Crystal & Space group & Case & Functional & Result \\
\hline
Ti2MnFeIr2Al2 & P-4m2 & - & DFT (PBEsol) & bulk modulus B0 227 GPa \\
cubic CuZr & No. 221 & under uniaxial strain of +3% in the [111] direction & MEAM (force field) & average volume per atom 17.5 Å3/atom \\
tetragonal EuZnSbF & No. 129 & - & r2SCAN meta-GGA & E_form -1.93 eV atom⁻¹ \\
hexagonal Zr4InCdC2 & No. 187 & - & HSE06 hybrid DFT & density of electronic states g(E) within roughly 0.2 eV on either side of the Fermi level 0.336 states/eV per atom \\
tetragonal NaBaAgGeS4 & No. 82 & - & DFT (PBEsol) & Debye temperature from elastic constants 228.2 K \\
tetragonal Ba5Bi2OSe & No. 123 & - & DFT (PBEsol) & polycrystalline shear modulus in the Voigt-Reuss-Hill approximation 20.39 GPa; polycrystalline Young's modulus (Hill) 51.46 GPa; stiffness matrix element C11 69.22 GPa; stiffness matrix element C12 20.08 GPa; stiffness matrix element C13 19.71 GPa \\
trigonal TaWMo2C4 & No. 156 & - & DFT-LDA & density of electronic states g(E) within roughly 0.2 eV on either side of the Fermi level 0.330 states/eV per atom \\
triclinic CrPtF6 & No. 2 & spins antiparallel between neighbouring (010) planes & HISS & highest spin magnetic moment among all atomic sites 2.508 μ_B \\